hexagonal Cu2 K2 S1 Se1 [P-6m2, #187], start: HSE06 / G₀W₀@HSE06 / least direct gap by G0W0 from HSE06 1.70 eV / excess of the least direct gap over the band gap by G0W0 from HSE06 0.00 eV
tetragonal zinc germanium arsenide [P-4m2, #115], start: HSE06 / G₀W₀@HSE06 / least direct gap by G0W0 from HSE06 0.32 eV / excess of the least direct gap over the band gap by G0W0 from HSE06 0.00 eV; vs expt.: ZnGeAs2 (I-42d): band gap 1.15 eV
trigonal S19 Se4 Sn9 W4 [P3, #143], start: HSE06 / G₀W₀@HSE06 / least direct gap by G0W0 from HSE06 1.48 eV / excess of the least direct gap over the band gap by G0W0 from HSE06 0.44 eV
half-Heusler LiAlGe, start: HSE06 / G₀W₀@HSE06 / least direct gap by G0W0 from HSE06 2.35 eV / excess of the least direct gap over the band gap by G0W0 from HSE06 1.61 eV
ZrTeSe2 [P21/m], start: HSE06 / G₀W₀@HSE06 / least direct gap by G0W0 from HSE06 0.77 eV / excess of the least direct gap over the band gap by G0W0 from HSE06 0.17 eV